Calculated properties

DD-PBE0 on HSE06 geometries predicts that a Ga–C defect pair (Ga_Si–C_i) in 4H-SiC (4H polytype, charge 0, spin 1/2, on the quasi-cubic site of Si, about Cs symmetry, nucleus: C with 4 Si at 1.88 to 1.91 Å, 2.72 Å from the atom with the most spin, mean of 2 alike) has an isotropic ¹³C hyperfine coupling a of 47.4 MHz, an axial ¹³C hyperfine coupling b (A∥ = a + 2b) of 4.39 MHz and a net spin on the atom (in its Voronoi cell) of 0.046 electrons. DD-PBE0 on HSE06 geometries predicts that a Fe substitutional (Fe_C) in diamond (C) (charge +1, spin 1/2, about D2d symmetry, nucleus: C with 4 C at 1.54 Å, 3.56 Å from the atom with the most spin, mean of 2 alike) has an isotropic ¹³C hyperfine coupling a of 0.33 MHz, an axial ¹³C hyperfine coupling b (A∥ = a + 2b) of 0.53 MHz and a net spin on the atom (in its Voronoi cell) of 0.000 electrons.